1. gallium interstitial in amorphous Ta₅₀Si₂₀N₃₀, initial guess: largest voids, structure relaxed, mean across sites: r2SCAN (remark: not checked against measurements; a learned potential made the glass) solution energy (against bulk Ga) 0.86 eV
2. amorphous multicomponent oxide with In, Ga and Zn cations in a mole ratio of 1:3:6, O atom (neighbours Ga at 1.84 Å (which has 4 O), Zn at 1.84 Å (3 O), Ga at 1.87 Å (4 O); 3.2 Å from the defect) at an O vacancy (charge +2; the missing O was bonded to 2 Ga and 1 Zn; nearest metals Ga at 1.8 Å, Zn at 1.9 Å, Ga at 2.7 Å, In at 3.1 Å and Zn at 3.1 Å), 1 eV broadening, energies calibrated against the measured ZnO peak: r2SCAN with half a core hole (remark: not checked against measurements; a learned potential made the glass) peak cross-section of the O K-edge absorption (1st of 4 peaks) 0.96 Mb, peak cross-section of the O K-edge absorption (2nd of 4 peaks) 1.08 Mb, peak cross-section of the O K-edge absorption (3rd of 4 peaks) 0.82 Mb, peak cross-section of the O K-edge absorption (4th of 4 peaks) 0.59 Mb
3. ZnMgSe₂ (P4̄m2, no. 115), Nb atom occupying a Mg lattice site (NbMg), ordered alloy: r2SCAN+rVV10 Bader charge of the Nb atom (defect charge +3) 1.80 e, Bader charge of the Nb atom (defect charge +2) 1.65 e, Bader charge of the Nb atom (defect charge +1) 1.46 e, Bader charge of the Nb atom (defect charge 0) 1.20 e
4. gas-phase Ir(Me-amd)(CO)₂ + O -> Ir(CH₃NC(CH₂)NCH₃)(CO)₂ + OH, Me-amd: N,N'-dimethylacetamidinate: PBE0-D3(BJ)//ωB97X-D3(BJ) (remark: the same calculation in ωB97M-V missed its lab check on activation energies) activation enthalpy at 298 K (from separated reactants, triplet path) -29.6 kJ/mol
5. N-doped antipolar Pbca Hf₀.₅Zr₀.₅O₂ (3.12% of anion sites) with charge-compensating vacancies on 1.56% of the O sites, epitaxially strained to the (001) plane of the polar phase at -2% biaxial strain, in its own lowest-energy orientation, single Hf₁₆Zr₁₆O₆₁N₂ SQS: PBEsol (remark: not checked against measurements) shortest edge of the pseudocubic cell 4.935 Å, middle edge of the pseudocubic cell 5.134 Å, longest edge of the pseudocubic cell 5.244 Å
6. hexagonal BN, complex formed by a C atom occupying a N lattice site and a C atom occupying a B lattice site (CN–CB), at the measured lattice, charge -1, spin 1/2, about C2v symmetry, nucleus: B with 3 N at 1.44 to 1.45 Å, 2.49 Å from the atom with the most spin, mean of 2 alike: HSE06 (remark: in a test radical the isotropic part was over 25% off the all-electron value) principal ¹¹B hyperfine value (smallest in size) 0.21 MHz, principal ¹¹B hyperfine value (middle in size) 1.69 MHz, principal ¹¹B hyperfine value (largest in size) 7.86 MHz, core-polarization part of the isotropic ¹¹B hyperfine coupling -3.99 MHz
7. cubic Sc2O3 (Ia-3), Re on Sc's site, on the 8a site with 6 O neighbours at a mean 2.12 Å: DD-RSH-CAM emission width at 300 K (electron capture at charge +2) 0.76 eV
8. rearranged amorphous Si₃N₄ with F and NH, one impact of a neutral 25 eV Ne atom, normal-incidence trajectory, lateral offset 1.77 Å from H (0.7 Å above top) and 1.30 Å from N (at top), T = 0 K, depths from the top host atom (positive into the slab): r2SCAN molecular dynamics (remark: one trajectory, not a mean; a learned potential made the glass) kinetic energy of the projectile (at 0.8 fs) 25.00 eV, kinetic energy of the projectile (at 5 fs) 24.88 eV, kinetic energy of the projectile (at 9.3 fs) 24.01 eV, kinetic energy of the projectile (at 13.7 fs) 20.34 eV, kinetic energy of the projectile (at 18.6 fs) 14.80 eV, kinetic energy of the projectile (at 23.5 fs) 6.47 eV
9. a-InGaO (In:Ga = 1:1), O atom (bonded to 3 In; 3.35 Å from the defect) at interstitial H (charge +1; as a hydroxyl; nearest metals In at 2.6 Å, In at 2.6 Å, In at 3.0 Å, In at 3.4 Å and In at 3.4 Å): r2SCAN (remark: not checked against measurements; a learned potential made the glass; without the cell's charged background, about 0.2 eV higher per unit of positive charge; with the core hole its sign may differ) initial-state O 1s binding-energy shift (relative to its element's mean in the defect-free film) -0.07 eV, initial-state O 1s binding-energy shift (relative to the same atom without the defect) 0.40 eV
10. substrate-free Hf₀.₅Zr₀.₅O₂ film 6 cation layers thick, cut parallel to the (111) plane of the monoclinic P21/c crystal, Hf and Zr in alternate planes, bare, doped with 1 Ti for Hf per 49 Å² cell, dopants in the outermost cation layer: r2SCAN+rVV10 (remark: not checked against measurements) mean change on doping in the bond vectors of cation layer 1 (counted from the face near the dopants) 0.20 Å, mean change on doping in the bond vectors of cation layer 2 (counted from the face near the dopants) 0.06 Å, mean change on doping in the bond vectors of cation layer 3 (counted from the face near the dopants) 0.02 Å, mean change on doping in the bond vectors of cation layer 4 (counted from the face near the dopants) 0.01 Å, mean change on doping in the bond vectors of cation layer 5 (counted from the face near the dopants) 0.01 Å, mean change on doping in the bond vectors of cation layer 6 (counted from the face near the dopants) 0.00 Å
11. H transfer from adsorbed CH₃CCH₂ to the Si/Ti-terminated C54-TiSi₂(131) surface (unit cell with a < b < c) to give CH₃CCH* and H*: harmonic transition-state theory on optB88-vdW//rev-vdW-DF2 (remark: the same calculation in rev-vdW-DF2 missed its lab check on barriers) log10 of the forward rate constant in s⁻¹ (200 °C) 9.5, log10 of the forward rate constant in s⁻¹ (300 °C) 10.2, log10 of the forward rate constant in s⁻¹ (400 °C) 10.7, log10 of the backward rate constant in s⁻¹ (300 °C, per site at unit coverages) 8.2
12. fluorinated MgO(111), with 13.1 bridging F per nm², recoil ejection of Mg from the surface, Mg given momentum along the outward surface normal, 3 Mg-O and 3 Mg-F bonds to the rest of the surface, Δz = 0.96 Å below the highest atom, 0.91 nm² cell, 0 K: r2SCAN (remark: not checked against measurements) frozen-atom removal energy (to take neutral Mg far away with every atom frozen) 12.65 eV
13. BAs (F-43m) with Ge on 6.25% of the B sites (2.3×10²¹ cm⁻³), periodic array of neutral dopants, at the undoped r2SCAN lattice, no spin-orbit coupling: LAK on r2SCAN geometries (remark: the same calculation in HSE06 missed its lab check) optical effective mass (undoped host with as many electrons in rigid bands) 0.419 m_e, unscreened plasma energy (undoped host with as many electrons in rigid bands) 2.74 eV
14. bare (111)-oriented Ir, band of the C-H stretch of CH bonded to two C and Ir (the lower in wavenumber of 2 such; one mode per cell) at the reacting site after the step RuCp2 → Ru(C5H5)* + C5H5*, 1.0 nm² per periodic cell: rev-vdW-DF2 (remark: not checked against measurements; the product may have lower forms) infrared intensity (per cell, field normal to the surface) 0.9 km/mol
15. GB diffusion of Cl in fcc Cu, Σ9 (114)[11̄0] symmetric tilt boundary: RPBE (remark: the same calculation in r2SCAN missed its lab check) energy of the substitutional Cl above the most stable state of Cl there 0.00 eV, energy of the pair of substitutional Cl and a vacancy on Cu sites above the most stable state of Cl there 0.21 eV, energy of the Cl interstitial or interstitialcy above the most stable state of Cl there 0.67 eV
16. gas-phase dissociation Mg(EtCp)(OH)⁻ → Mg(OH) + EtCp⁻: ωB97M-V//ωB97X-D3(BJ) (remark: not checked against measurements; the ion is at best metastable) dissociation energy at 0 K 1.81 eV
17. polar o-HfO₂ co-doped on the cation sublattice with Sc (3.12%) and P (3.12%), zero stress, single Hf₃₀ScPO₆₄ SQS, homogeneous polarization switching via the tetragonal phase: r2SCAN+rVV10 (remark: this method missed its lab check; the tetragonal structure is distorted; real films switch at far lower fields) intrinsic coercive field from the path's steepest slope (forward) 50.6 MV/cm, intrinsic coercive field from the path's steepest slope (backward) 28.4 MV/cm
18. Ta[N(CH3)2]5 on the clean Al(111) surface, undissociated, 0.91 molecules/nm²: r2SCAN+rVV10 shortest nonbonded distance from adsorbate H to surface Al 2.78 Å, largest change in Ta-N bond length on adsorption 0.011 Å, largest change in C-H bond length on adsorption 0.011 Å
19. gas-phase dissociative ionization e⁻ + Se(NH2)(NEt2) → Se(NH2)⁺ + NEt2 + 2 e⁻: ωB97M-V//ωB97X-D3(BJ) (remark: not checked against measurements; spin-contaminated) thermochemical threshold energy at 0 K 10.42 eV
20. Ga vacancy near the interface between Al₂O₃ and Ga-terminated GaAs(001), interface 1, upper (001) surface of GaAs, cation-terminated, adjoining Al₂O₃: site 6.1 Å within GaAs, bonded to 4 As: r2SCAN (remark: one site in one model; shallow levels aren't counted; the defect moves or rebonds away from this site) stable charge with the Fermi level at the VBM of GaAs 1 e, stable charge with the Fermi level at the CBM of GaAs -3 e
21. Al3Hf (I4/mmm), free-standing 1.17 nm thick (112) film, D022 structure, 5 atomic layers, 300 K, current along [11-1]: r2SCAN (remark: not checked against measurements) ballistic conductance per width (Fermi level shifted by -0.2 eV) 5.62 G₀/nm, ballistic conductance per width (Fermi level shifted by -0.1 eV) 5.43 G₀/nm, ballistic conductance per width (Fermi level shifted by +0.1 eV) 6.99 G₀/nm, ballistic conductance per width (Fermi level shifted by +0.2 eV) 6.82 G₀/nm
22. 2H-AlN, complex formed by a vacant N site and a Hf atom occupying an Al lattice site (VN–HfAl), spin magnetic moments of 1 and 2 μB in charge states +1 and 0, respectively: r2SCAN (remark: such barriers missed their lab check, and real ones can be far lower) classical capture barrier from the configuration-coordinate curves (electron capture at charge +1) 0.78 eV, Marcus capture barrier (electron capture at charge +1) 0.72 eV, Marcus capture barrier (hole capture at charge 0) 1.44 eV
23. atomic H adsorbed on Al/Sc-terminated Al3Sc(111) precovered with 4.3 N(CH3)2 per nm², 1.16 nm² cell: optB88-vdW//rev-vdW-DF2 (remark: the same calculation in rev-vdW-DF2 missed its lab check on clean surfaces) formation energy (against H2(g)) -0.30 eV, change in adsorption energy from the clean surface (positive if weaker) 0.13 eV
24. substrate-free ZrO₂ film 6 cation layers thick, cut parallel to the (1̄11) plane of the monoclinic P21/c crystal, H₂O-covered faces (2 per face), doped with 2 La on Zr sites and 1 O vacancy per 44 Å² cell, dopants in the topmost cation layer: r2SCAN on r2SCAN+rVV10 geometries (remark: the same calculation in r2SCAN+rVV10 missed its lab check; includes a lasting rearrangement of the host) segregation energy from the film's middle (negative if favorable) -1.113 eV per La